1. YAgS₄ (001) surface [#125], against: TiO2: r2SCAN+rVV10 semilocal ionisation energy 3.89 eV, semilocal electron affinity 2.91 eV